Simulation summary

formula & space group & functional & formation energy from the elements [eV atom⁻¹] \\
\hline
SrLaAuTe2Se & Cmcm & r2SCAN+rVV10 & -1.5 \\
MgHfBi & P4/nmm & r2SCAN & -0.3 \\